DFT results

GGA-PBEsol predicts that Y2InN3 (Pmmm) has a hole effective mass m<sub>h</sub>* harmonically averaged over directions of 0.306 m_0, a G<sub>Hill</sub> of 108.9 GPa, a VRH-averaged elastic modulus E of 268.8 GPa, a maximum phonon frequency at Γ (simulation cell) of 567.8 cm-1, a VRH Poisson's ratio of 0.234 and a polycrystalline longitudinal elastic wave velocity v<sub>l</sub> of 6.834 km/s.

WC predicts that GaAl<sub>3</sub>Sb<sub>3</sub>As (Pm, monoclinic) has a hole effective mass m<sub>h</sub>* harmonically averaged over directions of 0.169 m_0.

DFT-LDA predicts that a free-standing 2D crystal of SnPtS<sub>2</sub>Se<sub>2</sub> (P2/m, monoclinic) (1 layer) has a hole effective mass m<sub>h</sub>* harmonically averaged over directions of 0.496 m_0.

r²SCAN+rVV10 gives the manganese niobium oxide Mn<sub>2</sub>Nb<sub>2</sub>O<sub>7</sub> (C2/m, monoclinic) (remark: not the ground state) a hole effective mass m<sub>h</sub>* harmonically averaged over directions of 1.606 m_0 and a maximum site-projected spin moment of 4.033 Bohr magnetons.

TPSS gives a free-standing 2D crystal of magnesium chloride MgCl<sub>2</sub> (Pmma, orthorhombic) (2 layers) a hole effective mass m<sub>h</sub>* harmonically averaged over directions of 1.098 m_0.

TPSS predicts that Zr<sub>2</sub>Br<sub>5</sub>Cl<sub>3</sub> (P1, triclinic) (remark: doubtful) has a hole effective mass m<sub>h</sub>* harmonically averaged over directions of 1.631 m_0.

DFT-LDA gives a free-standing 2D crystal of 1T-HfS<sub>2</sub> (P-3m1, trigonal) (2 layers) a hole effective mass m<sub>h</sub>* harmonically averaged over directions of 0.240 m_0.

rev-vdW-DF2 gives a sheet of InS (P63/mmc) (3 layers) a hole effective mass m<sub>h</sub>* harmonically averaged over directions of 3.441 m_0.